Crystal	Space group	Theory	Result
FeSmB4	Pbam	r²SCAN	electrons per atom (filled shells, Sm 5d) 2.1; band centre from the Fermi level (filled shells, Sm 5d) -4.02 eV; electrons per atom (filled shells, Fe 3d) 6.7; band centre from the Fermi level (filled shells, Fe 3d) -2.40 eV; electrons per atom (filled shells, B 2p) 2.5; band centre from the Fermi level (filled shells, B 2p) -4.24 eV
AlIrRuSc	F-43m	r²SCAN	electrons per atom (filled shells, Al 3p) 2.1; band centre from the Fermi level (filled shells, Al 3p) -3.32 eV
Zn7Ag6	R-3m	r²SCAN	electrons per atom (filled shells, Ag 4d) 9.9; band centre from the Fermi level (filled shells, Ag 4d) -5.03 eV; electrons per atom (filled shells, Zn 3d) 10; band centre from the Fermi level (filled shells, Zn 3d) -7.88 eV
Rh2TiSc	P4/mmm	r²SCAN	electrons per atom (filled shells, Sc 3d) 1.8; band centre from the Fermi level (filled shells, Sc 3d) -3.10 eV; electrons per atom (filled shells, Ti 3d) 2.7; band centre from the Fermi level (filled shells, Ti 3d) -2.68 eV; electrons per atom (filled shells, Rh 4d) 8.4; band centre from the Fermi level (filled shells, Rh 4d) -3.34 eV
AuAg2Mg4	R-3m	r²SCAN	electrons per atom (filled shells, Ag 4d) 9.9; band centre from the Fermi level (filled shells, Ag 4d) -5.51 eV; electrons per atom (filled shells, Au 5d) 9.8; band centre from the Fermi level (filled shells, Au 5d) -5.15 eV
Na3Mn2ScSe6	C2/m	r²SCAN	electrons per atom (filled shells, Mn 3d) 5.3; band centre from the Fermi level (filled shells, Mn 3d) -3.37 eV; electrons per atom (filled shells, Sc 3d) 1.6; electrons per atom (filled shells, Se 4p) 4.9; band centre from the Fermi level (filled shells, Se 4p) -2.64 eV
RuMn4Ta	F-43m	r²SCAN	electrons per atom (filled shells, Ta 5d) 4.1; band centre from the Fermi level (filled shells, Ta 5d) -2.50 eV; electrons per atom (filled shells, Mn 3d) 5.7; band centre from the Fermi level (filled shells, Mn 3d) -2.87 eV; electrons per atom (filled shells, Ru 4d) 7.4; band centre from the Fermi level (filled shells, Ru 4d) -2.55 eV
SnZnAg4	P4/mmm	r²SCAN	electrons per atom (filled shells, Sn 5p) 2.9; band centre from the Fermi level (filled shells, Sn 5p) -3.59 eV
PtCs3P2	C2/c	r2SCAN+rVV10	electrons per atom (filled shells, Cs 5p) 5.9; band centre from the Fermi level (filled shells, Cs 5p) -10.32 eV; electrons per atom (filled shells, Pt 5d) 9.2; band centre from the Fermi level (filled shells, Pt 5d) -2.78 eV; electrons per atom (filled shells, P 3p) 4.0; band centre from the Fermi level (filled shells, P 3p) -2.94 eV
FeTm6Sb2	P-62m	r2SCAN+rVV10	electrons per atom (filled shells, Sb 5p) 3.8; band centre from the Fermi level (filled shells, Sb 5p) -3.18 eV
Bi3Rh4Sr2	Cmce	r²SCAN	electrons per atom (filled shells, Rh 4d) 8.6; band centre from the Fermi level (filled shells, Rh 4d) -2.00 eV; electrons per atom (filled shells, Bi 6s) 1.7; band centre from the Fermi level (filled shells, Bi 6s) -11.47 eV; electrons per atom (filled shells, Bi 6p) 3.4; band centre from the Fermi level (filled shells, Bi 6p) -3.52 eV
Sn4La3Sr2	P2_1/c	r²SCAN	electrons per atom (filled shells, Sn 5p) 3.3; band centre from the Fermi level (filled shells, Sn 5p) -1.75 eV
In3Rh2Nb3	P-62m	r²SCAN	electrons per atom (filled shells, In 5p) 2.2; band centre from the Fermi level (filled shells, In 5p) -3.43 eV
Rb4PbO4	P-1	r²SCAN	electrons per atom (filled shells, O 2p) 5.1; band centre from the valence band top (filled shells, O 2p) -0.66 eV
PbRb3F7	Cm	r²SCAN	electrons per atom (filled shells, Rb 4p) 6.0; band centre from the valence band top (filled shells, Rb 4p) -7.30 eV; electrons per atom (filled shells, Pb 6s) 0.8; band centre from the valence band top (filled shells, Pb 6s) -6.02 eV; electrons per atom (filled shells, Pb 6p) 0.7; band centre from the valence band top (filled shells, Pb 6p) -2.94 eV
AuRhNb2	P4/mmm	r²SCAN	electrons per atom (filled shells, Nb 4d) 4.3; band centre from the Fermi level (filled shells, Nb 4d) -2.32 eV; electrons per atom (filled shells, Rh 4d) 8.3; band centre from the Fermi level (filled shells, Rh 4d) -2.81 eV; electrons per atom (filled shells, Au 5d) 9.4; band centre from the Fermi level (filled shells, Au 5d) -5.71 eV
Sr2MgRh2	Immm	r²SCAN	electrons per atom (filled shells, Rh 4d) 9.0; band centre from the Fermi level (filled shells, Rh 4d) -1.56 eV
HgNa2Rb3F9	P-3m1	r²SCAN	electrons per atom (filled shells, Rb 4p) 6.0; band centre from the Fermi level (filled shells, Rb 4p) -7.72 eV; electrons per atom (filled shells, Hg 5d) 9.3; band centre from the Fermi level (filled shells, Hg 5d) -6.30 eV; electrons per atom (filled shells, F 2p) 5.7; band centre from the Fermi level (filled shells, F 2p) -1.99 eV
SnInCd2Pd2Li2	P-4m2	r²SCAN	electrons per atom (filled shells, Pd 4d) 9.5; band centre from the Fermi level (filled shells, Pd 4d) -3.27 eV; electrons per atom (filled shells, Cd 4d) 10; band centre from the Fermi level (filled shells, Cd 4d) -9.30 eV; electrons per atom (filled shells, In 5s) 1.3; band centre from the Fermi level (filled shells, In 5s) -5.95 eV
Zn4KAs3	R-3m	r²SCAN	electrons per atom (filled shells, As 4p) 4.7; band centre from the valence band top (filled shells, As 4p) -2.92 eV
C20H30F6FeP	C2/m	r2SCAN+rVV10	electrons per atom (filled shells, H 1s) 0.7; band centre from the valence band top (filled shells, H 1s) -5.18 eV; electrons per atom (filled shells, F 2p) 5.6; band centre from the valence band top (filled shells, F 2p) -5.27 eV
Mo2GaNaO8	C2/c	r²SCAN	electrons per atom (filled shells, O 2p) 4.8; band centre from the valence band top (filled shells, O 2p) -1.79 eV
C15 YFe2	Fd-3m	r²SCAN	electrons per atom (filled shells, Y 4d) 2.4; band centre from the Fermi level (filled shells, Y 4d) -1.70 eV; electrons per atom (filled shells, Fe 3d) 6.8; band centre from the Fermi level (filled shells, Fe 3d) -2.01 eV
AgIO2F2	Cmcm	r2SCAN+rVV10	electrons per atom (filled shells, F 2p) 5.5; band centre from the valence band top (filled shells, F 2p) -4.75 eV